Compound & Space group & Case & Theory & Remark & Result \\
\hline
CaCuAl4Ge2 & R-3m & - & DFT-r2SCAN & - & energy of formation -0.37 eV per atom \\
Mo$_3$W$_3$Sn$_2$ & No. 148 & - & DFT-HSE06 & - & density of states within about 0.4 eV of the Fermi level 0.438 states/eV per atom \\
CsLaS$_2$ & No. 166 & under biaxial strain of +0.8% in the (11$\bar{2}$0) plane & DFT-PBEsol & - & volume 31.9 Å³ per atom \\
NaGaTe2 & Cccm & - & DFT-HSE06 & - & mean electron mass 0.42 electron masses \\
La$_3$Cu$_2$Zn$_4$ & No. 12 & - & HSE12 & - & volume 22.5 Å³ per atom \\
H$_5$NCl$_2$ & No. 44 & strained +5.4% in shear between [010] and [001] & r2SCAN+rVV10 & doubtful & hole mass (harmonic mean over directions) 3.973 m_e \\
TaMoN$_2$ & No. 25 & Pmm2 ordering, 33% unlike pairs & DFT-PBEsol & - & density of states within about 0.4 eV of the Fermi level 0.390 states/eV per atom; energy relative to the Pmm2 order with 17% unlike pairs 0.281 meV/atom \\
Ni$_3$Au$_6$Sn$_2$Bi & No. 156 & - & DFT-PBEsol & - & volume 18.0 Å³ per atom \\